[RPBE//rev-vdW-DF2] reaction Mo(acac)3(g) + 27/10 SiH4(g) → Mo(s) + 27/10 SiH3OC(CH3)(CHC(CH3)(O))(g) + 3/10 CO2(g) + 6/5 CH4(g), acac: acetylacetonate (remark: this method missed its lab check, putting depositions too far uphill): electronic reaction energy = -0.95 eV, reaction free energy with each gas at 1 bar (200 °C) = -1.34 eV, reaction free energy with each gas at 1 bar (300 °C) = -1.47 eV, reaction free energy with each gas at 1 bar (400 °C) = -1.59 eV
[RPBE//rev-vdW-DF2] reaction of Ru(CH2CHCHCH2)(CO)3 gas with 11 O3 gas to form solid ruthenium, 7 CO2(g), 3 H2(g) and 11 O2(g) (remark: this method missed its lab check, putting depositions too far uphill): electronic reaction energy = -38.90 eV, reaction free energy with each gas at 1 bar (200 °C) = -44.78 eV, reaction free energy with each gas at 1 bar (300 °C) = -45.95 eV, reaction free energy with each gas at 1 bar (400 °C) = -47.09 eV